Calculated properties

We ran HSE on Ca3SeC3 (space group Cmmm) (+1.5% uniaxial strain along [010]) and found that its lowest zone-centre optic mode frequency (negative when imaginary) is 56.50 1/cm.
We ran r2SCAN+D3(BJ) on C2HgN2 (space group I-42d) (at a pressure of 2 GPa) and found that its lowest zone-centre optic mode frequency (negative when imaginary) is 39.33 1/cm.
We ran SevenNet-0 (machine-learned potential) on SrInGe (space group C2/m) and found that its isotropic shear modulus μ (Hill approximation) is 7.52 GPa, its Young's modulus E in the Hill approximation is 21.02 GPa, its Poisson's ratio νH in the Hill approximation is 0.397, its polycrystalline P-wave velocity is 2.842 km/s, its transverse sound velocity vt of the polycrystalline aggregate is 1.173 km/s and its Debye temperature (elastic) is 130.4 K.
We ran rigid-ion Morse (force field) on triclinic CaGe2O5 ((100) biaxial strain, ε = +1%) (remark: without LO-TO splitting) and found that its highest-frequency Γ mode without LO–TO splitting is 936 1/cm.